DFT results

ZnCu₂GeTe₄ (I4̄) by vdW-DF3-opt2 (remark: without LO-TO splitting) → highest Γ-point phonon frequency 209 1/cm
Co₃Fe₂Mn (P4/mmm) by PBEsol → lattice constant a 2.812 angstrom, lattice parameter c 8.445 angstrom, crystallographic density Dx 8.542 g/cm3, mean NN distance 2.425 angstrom
chalcopyrite MgGeAs₂ by Hartree-Fock → V/N 25 A^3/atom
AlZn3 (R-3m), -1.5% biaxial strain in the (0001) plane by MS2 → theoretical bandgap energy 0.0 eV
Cd2GeSe4 (I-4) by HLE17 → conduction-band effective mass 0.21 mₑ
Sc2InAlN4 (R-3m) by PBEsol → static dielectric constant 37
2H-WSe₂, under uniaxial strain of -3% in the [0001] direction, other dimensions fixed by r2SCAN+D3(BJ) → strain energy Es 3.920 meV/atom, σ_uniaxial (tensile > 0) -2.115 GPa
PoO₂ (Fm3̄m), (001) biaxial strain, ε = +1% by PBEsol → strain energy Es 3.153 meV/atom, mean in-plane stress σ∥ (positive = tensile) 3.700 GPa
BiAlCsH (P3m1) by PET-MAD-S 1.6 (machine-learned potential) → second-order elastic constant C44 14.67 GPa, ν (Hill average) 0.238, longitudinal acoustic velocity (polycrystalline average) 2.991 km s⁻¹, vt (polycrystal) 1.754 km s⁻¹, Debye temperature from elastic wave velocities 185.8 K
YCu (Pm-3m) by optB88-vdW → density of electronic states g(E) within roughly 0.4 eV on either side of the Fermi level 0.727 states/eV per atom
BeMg3Te3S (Cm) by r²SCAN → V/N 28 A^3/atom
Cd₃ZnSeTe₃ (R3m) by HSE06 → formation energy from the elements -0.6 eV/atom